Computed values

formula, symmetry, system, functional, lowest zone-centre optic mode frequency (negative when imaginary) [cm^-1]
Ru₂Co₂Ni, "P2/m, monoclinic", "(001) biaxial strain, ε_∥ = -3%, ε_⊥ = 0", r²SCAN, 88.94